Calculated properties

compound; symmetry; functional; result
BiHgTeI; P3m1; r2SCAN+rVV10; "electron DOS mass mde 0.29 mₑ; 300 K effective density of conduction-band states NC 4e+18 per cm³; energy offset of the second conduction band from the first 0.45 eV; hole effective mass mp* 0.79 mₑ; hole density-of-states effective mass 1.5 mₑ; 300 K effective density of valence-band states NV 4.8e+19 per cm³"
AsOCl; P21/c; r2SCAN+rVV10; electron effective mass 0.44 mₑ
Sr7EuIr2O12; R32; DFT-r2SCAN; "first-neighbor distance r(Ir–O) 2.06 angstrom; first-neighbor distance r(Eu–O) 2.36 angstrom; first-neighbor distance r(Sr–O) 2.44 angstrom"
La8In3Sn; Pmmn; DFT-r2SCAN; "per-atom electron population of the occupied In(5p) states 2.2; occupied In 5p band center relative to the Fermi level -1.13 eV; per-atom electron population of the occupied Sn(5s) states 1.4; occupied Sn 5s band center relative to the Fermi level -7.01 eV; per-atom electron population of the occupied Sn(5p) states 2.9; occupied Sn 5p band center relative to the Fermi level -1.73 eV"
Zr4VNi4P4; I4/m; DFT-r2SCAN; "optical absorption per unit volume of a small spherical particle in water between 400 and 700 nm 13 μm²/μm³; optical absorption per unit volume of a small spherical particle in water between 700 and 1350 nm 5.6 μm²/μm³"
YbCrMnP2; I-4m2; DFT-r2SCAN; heat of formation -0.88 eV atom⁻¹
Sc4Pt2CuAu; R-3m; DFT-r2SCAN; "plasma frequency 4.84 eV; rms band velocity at the Fermi level 5.17 ×10⁵ m/s; ρ0λ product 11.5 ×10⁻¹⁶ Ω m²; minimum unscreened plasma frequency 4.79 eV; largest principal plasma frequency 4.86 eV; ρλ product along the best axis 11.4 ×10⁻¹⁶ Ω m²"
Rb3K3HgF8; R-3m; DFT-r2SCAN; "electron DOS mass mde 0.90 mₑ; 300 K effective density of conduction-band states NC 2.1e+19 per cm³; energy offset of the second conduction band from the first 2.64 eV; hole density-of-states effective mass 33 mₑ; 300 K effective density of valence-band states NV 4.7e+21 per cm³; splitting of the top two valence bands 0.00 eV"